Calculations on SiH2I2 adsorbed on Si-terminated tetragonal MoSi2(112) precovered with 6.5 Br per nm² (1.24 nm² cell) with rev-vdW-DF2 (remark: the surface itself rearranges; the layer has a lower arrangement that the search missed) yield a I-Si bond length within the adsorbate of 2.46 Å and a longest Si-H bond length within the adsorbate of 1.49 Å.